Task: estimate the r2SCAN+rVV10 result for tetragonal (P42/nmc) Hf0.5Zr0.5O2:Ga with Ga at a cation-site fraction of 6.25% and compensating V_O at an O-site fraction of 1.56% (film constrained in plane to the (001) net of the polar phase, biaxially strained by 0%, own lowest-energy orientation, alloy modeled by one Hf15Zr15Ga2O63 SQS) (remark: the tetragonal cell is distorted, and is tetragonal only on average).
Answer: mean Bader net atomic charge on gallium 1.99 e, mean Bader net atomic charge on hafnium 2.73 e, mean Bader net atomic charge on zirconium 2.69 e and mean Bader net atomic charge on oxygen -1.35 e